First-principles data

Calculations on a surface Hf atom (bonded to 6 O, and to N of the adsorbate; 1.9 Å below the adsorbate-free surface's top heavy atom) beside reacted Sn(NMe2)4 (turned into C8H25N4Sn (with H from the slab, on Hf and O)) on hydroxylated m-HfO2(-111) termination (per nm²: 2.3 terminal OH, 2.3 μ-OH, 2.3 H2O) (surface concentration Γ = 0.76 nm⁻²) with PBEsol ΔSCF on r2SCAN+rVV10 geometries (remark: its lab check passed, but had no case like this; its calibration, in a metal, may not carry over; other products may be lower; less sure for a transition metal in a compound) yield an E_B(Hf 4f7/2) (adsorbate-free surface E_vac = 0, calibrated to one experimental line) of 20.54 eV. Calculations on a Hf atom (bonded to 4 N, and to 2 Si of the surface) of intact adsorbed Hf(NEtMe)4 on bare Si(100) in the p(2×2) buckled-dimer reconstruction (surface concentration Γ = 0.42 nm⁻²) with HSE06 ΔSCF on r2SCAN+rVV10 geometries (remark: its lab check passed, but had no case like this; its calibration, in a metal, may not carry over; less sure, as electrons probably drifted into a level that the hole pulls down; less sure for a transition metal in a compound) yield an E_B(Hf 4f7/2) (adsorbate-free surface E_vac = 0, calibrated to one experimental line) of 21.14 eV.